formula & symmetry & functional & volume [Å³/atom] \\
\hline
K2CsI2Br & Immm & r²SCAN & 46.1 \\